First-principles data

[r2SCAN+U] Li₂SrMnF₆ (space group R3): net moment = 0.0 μB/atom
[DFT (r2SCAN)] Ca₇Mg₅Te₄O₂₄ (space group P1): net moment = 0.0 μB/atom
[r2SCAN+rVV10] ZrSb2 (space group P4/nmm): net moment = 0.0 μB/atom
[DFT (r2SCAN)] Cs2SnP2 (space group Ibam): net moment = 0.0 μB/atom
[DFT (r2SCAN)] Li₂Hg₂AlP₃ (space group Imm2): net moment = 0.0 μB/atom
[r2SCAN+D4] Bi₂TeS₂ (space group R3m): net moment = 0.0 μB/atom
[r2SCAN+rVV10] Cs₃Sn₂Br₉ (space group P3m1): net moment = 0.0 μB/atom
[DFT (r2SCAN)] wurtzite-derived Zn₃WN₄: net moment = 0.0 μB/atom
[r2SCAN+rVV10] CsH (space group Pm-3m): net moment = 0.0 μB/atom
[r2SCAN+rVV10] lizardite (Mg₃Si₂O₅(OH)₄) (space group P31m): net moment = 0.0 μB/atom
[DFT (r2SCAN)] EuWB₄ (space group Cmmm): net moment = 1.0 μB/atom
[r2SCAN+rVV10] Na3(CN2)(N3) (space group P-1): net moment = 0.0 μB/atom
[DFT (r2SCAN)] Tl₂PbZrS₄ (space group C2/c): net moment = 0.0 μB/atom
[DFT (r2SCAN)] WPdP₈ (space group P2/c): net moment = 0.0 μB/atom
[DFT (r2SCAN)] CuZn₂GaS₄ (space group I-4): net moment = 0.0 μB/atom
[r2SCAN+rVV10] AgHgVO₄ (space group C2): net moment = 0.0 μB/atom